crystal  space group  method  result
ZnSrOSe  P6_3mc  r2SCAN+rVV10  atomic volume 20.4 A^3/atom
Ga8Ra8O19  C2/m  DFT (r2SCAN)  formation enthalpy -2.29 eV atom⁻¹